Simulation summary

Br4 Cl2 K2 Nb1(0 0 1) (C2/m, monoclinic), t_film = 5.9 Å | DFT (r2SCAN) | surface energy: 0.1 J/m2
La1 O2(0 1 0) (C2/m, monoclinic), t_film = 10.2 Å | PET-OMAD-S+D3(BJ) (machine-learned potential) | surface energy: 0.9 J/m2
As1 F5 Fr2 O1(1 0 0) (I4mm, tetragonal), t_film = 12.7 Å | DFT (r2SCAN) (remark: doubtful: the cell isn't fully relaxed) | surface energy: 0.2 J/m2
Ni2 Si2 Zr1(1 0 0) (I4/mmm, tetragonal), t_film = 9.3 Å | SevenNet-l3i5 (machine-learned potential) | surface energy: 1.7 J/m2
In2AsSb (I-42d), (110) surface, 11.2 Å film | hybrid DFT (HSE06) (remark: doubtful: it includes the strain energy of another functional's geometry) | surface energy: 0.5 J/m2
N2 W1 Y1(0 0 1) (Pnma, orthorhombic), t_film = 5.2 Å | r2SCAN+D3(BJ)-ATM (remark: doubtful: it includes the strain energy of another functional's geometry) | surface energy: 2.8 J/m2
Br2 Cl4 Cs2 S1(1 0 1) (I4/mmm, tetragonal), t_film = 11.9 Å | DFT (PBEsol) | surface energy: 0.1 J/m2
Rb2SiH5F (I4mm), (100) surface, 5.7 Å film | DFT (PBEsol) | surface energy: 0.2 J/m2
Fe6 Ge6 Sc1(10-11) (P6/mmm, hexagonal), t_film = 3.8 Å | DFT (PBEsol) (remark: not the ground state) | surface energy: 1.7 J/m2
Ca1 Rh1 Zn1(0 1 0) (Pnma, orthorhombic), t_film = 13.1 Å | DFT-LDA (remark: doubtful: it includes the strain energy of another functional's geometry) | surface energy: 1.4 J/m2
TiWNi2Si2 (P21/m), (010) surface, 3.6 Å film | GAM (remark: doubtful: it includes the strain energy of another functional's geometry) | surface energy: 2.9 J/m2
C1 Fe2 Si2 Zr2(1 0 0) (C2/m, monoclinic), t_film = 7.9 Å | PET-OMat-S (machine-learned potential) | surface energy: 2.7 J/m2
Ag1 Ga1 Te3 Zn1(0 1 0) (Cm, monoclinic), t_film = 6.5 Å | MACE-MPA-0+D3(BJ) (machine-learned potential) | surface energy: 0.4 J/m2
Ca3Zn2Ge4 (C2/m), (010) surface, 8.4 Å film | hybrid DFT (HSE06) (remark: doubtful: it includes the strain energy of another functional's geometry) | surface energy: 0.8 J/m2
Al1 Bi1 O4(1 0 0) (Cmmm, orthorhombic), t_film = 9.7 Å | vdW-DF3-opt2 (remark: doubtful: it includes the strain energy of another functional's geometry) | surface energy: 1.6 J/m2
Ag1 Mo6(0 1 0) (Fmmm, orthorhombic), t_film = 11.0 Å | PET-OMat-S (machine-learned potential) | surface energy: 2.3 J/m2
L21 TaNi2Al(1 1 0), t_film = 8.4 Å | DFT (r2SCAN) | surface energy: 2.2 J/m2
Ag1 F4 Pd1(0 0 1) (P21/c, monoclinic), t_film = 8.4 Å | WC (remark: doubtful: it includes the strain energy of another functional's geometry) | surface energy: 0.4 J/m2
Cs1 Rh1 Se2(11-20) (P-3m1, trigonal), t_film = 11.6 Å | rev-vdW-DF2 (remark: doubtful: it includes the strain energy of another functional's geometry) | surface energy: 0.6 J/m2
Hg1 O3 Zn2(0 1 0) (Fdd2, orthorhombic), t_film = 10.2 Å | PET-OMat-S (machine-learned potential) | surface energy: 0.5 J/m2
Hf2 Ni1 Zr1(1 0 0) (Pnma, orthorhombic), t_film = 8.8 Å | BEEF-vdW (remark: doubtful: it includes the strain energy of another functional's geometry) | surface energy: 1.9 J/m2
Cs1 Cu1 Se1(1 0 0) (Cmcm, orthorhombic), t_film = 8.2 Å | r2SCAN+rVV10+SOC (remark: doubtful: it includes the strain energy of another functional's geometry) | surface energy: 0.4 J/m2
Cs2 Sb1 Tl1(1 0 0) (Imm2, orthorhombic), t_film = 11.5 Å | r2SCAN+D3(BJ)-ATM+SOC (remark: doubtful: it includes the strain energy of another functional's geometry) | surface energy: 0.4 J/m2
Hf1 Mn1 Sb2(10-10) (P-3m1, trigonal), t_film = 13.7 Å | BLYP (remark: doubtful: it includes the strain energy of another functional's geometry) | surface energy: 0.5 J/m2